{"formula": "In2Te2S", "sg": "C2/m", "xc": "r2SCAN+rVV10", "dE_g/dP [meV/GPa]": 11.8, "theoretical band gap volume deformation potential [eV]": -0.20, "B [GPa]": 16.8}
{"formula": "MgV4O10", "sg": "Pm", "xc": "r2SCAN+U", "dE_g/dP [meV/GPa]": 11.8, "theoretical band gap volume deformation potential [eV]": -0.88, "theoretical change in the smallest direct energy gap per unit volumetric strain [eV]": -0.73, "slope of ln(magnetic moment) vs. ln(volume)": 0.13, "B [GPa]": 75.1}
{"formula": "triclinic InNiF₆", "sg": "P1̄", "xc": "r2SCAN+U", "dE_g/dP [meV/GPa]": 13.9, "theoretical band gap volume deformation potential [eV]": -0.48, "theoretical change in the smallest direct energy gap per unit volumetric strain [eV]": 0.01, "slope of ln(magnetic moment) vs. ln(volume)": 0.23, "B [GPa]": 34.6}
{"formula": "SrCr2O4", "sg": "Pmmn", "xc": "r2SCAN+U", "dE_g/dP [meV/GPa]": 8.3, "theoretical band gap volume deformation potential [eV]": -1.12, "theoretical change in the smallest direct energy gap per unit volumetric strain [eV]": -1.40, "slope of ln(magnetic moment) vs. ln(volume)": 0.20, "B [GPa]": 134}
{"formula": "orthorhombic BiLa₂AsO₆", "sg": "Cmc2₁", "xc": "DFT (r2SCAN)", "dE_g/dP [meV/GPa]": -37.6, "theoretical band gap volume deformation potential [eV]": 2.94, "theoretical change in the smallest direct energy gap per unit volumetric strain [eV]": 2.95, "B [GPa]": 78.1}
{"formula": "rhombohedral MoV₂TiO₆", "sg": "R3", "xc": "r2SCAN+U", "dE_g/dP [meV/GPa]": -4.0, "theoretical band gap volume deformation potential [eV]": 0.82, "theoretical change in the smallest direct energy gap per unit volumetric strain [eV]": 1.03, "slope of ln(magnetic moment) vs. ln(volume)": 0.46, "B [GPa]": 204}
{"formula": "orthorhombic SrSeO₄ (strontium selenate)", "sg": "Cmce", "xc": "DFT (r2SCAN)", "dE_g/dP [meV/GPa]": 45.1, "theoretical band gap volume deformation potential [eV]": -2.63, "theoretical change in the smallest direct energy gap per unit volumetric strain [eV]": -2.99, "B [GPa]": 58.3}
{"formula": "N-melilite (Y₂Si₃O₃N₄)", "xc": "DFT (r2SCAN)", "dE_g/dP [meV/GPa]": 8.7, "theoretical band gap volume deformation potential [eV]": -1.49, "theoretical change in the smallest direct energy gap per unit volumetric strain [eV]": -2.11, "B [GPa]": 170}